First-principles data

crystal; space group; theory; calculated band gap [eV]
SnRaLi₂Se₄; I4̄2m, tetragonal; r2SCAN+D3(BJ); 2.16
alpha-AlLiO₂; -; hybrid DFT (HSE06); 8.47